{"compound": "diamond cubic Si", "system": "pair made of selenium at a substitutional site and antimony at a substitutional site, charge 0, spin 1/2, about C3v symmetry, nucleus: Si with 4 Si at 2.36 Å, 5.8 Å from the atom with the most spin, mean of 6 alike", "method": "r2SCAN on HSE06 geometries", "remark": "probably depends on the cell's size; the isotropic part lacks core polarization", "isotropic ²⁹Si hyperfine coupling a [MHz]": -19.9, "axial ²⁹Si hyperfine coupling b (A∥ = a + 2b) [MHz]": -0.46}
{"compound": "β-Si3N4", "space_group": "P6_3/m", "system": "pair made of a hafnium-on-silicon substitution and a boron-on-silicon substitution, charge 0, spin 1/2, about Cs symmetry, nucleus: Si with 4 N at 1.73 to 1.76 Å, 3.2 Å from the atom with the most spin, mean of 2 alike", "method": "r2SCAN on HSE06 geometries", "remark": "the isotropic part lacks core polarization", "isotropic ²⁹Si hyperfine coupling a [MHz]": 5.61, "axial ²⁹Si hyperfine coupling b (A∥ = a + 2b) [MHz]": -0.60}
{"compound": "4H-SiC", "system": "interstitial platinum atom, 4H polytype, charge -1, spin 1/2, about C1 symmetry, nucleus: Si with 4 C at 1.79 to 1.90 Å, 2.75 Å from the atom with the most spin", "method": "hybrid DFT (HSE06)", "remark": "the isotropic part lacks core polarization", "isotropic ²⁹Si hyperfine coupling a [MHz]": -40.1, "axial ²⁹Si hyperfine coupling b (A∥ = a + 2b) [MHz]": -0.69}
{"compound": "alpha-quartz SiO2", "space_group": "P3221", "system": "Mg on Si's site next to interstitial Na, charge 0, spin 1/2, about C1 symmetry, nucleus: Si with 4 O at 1.60 to 1.64 Å, 1.64 Å from the atom with the most spin", "method": "hybrid DFT (HSE06)", "remark": "the isotropic part lacks core polarization", "isotropic ²⁹Si hyperfine coupling a [MHz]": 19.4, "axial ²⁹Si hyperfine coupling b (A∥ = a + 2b) [MHz]": -1.43}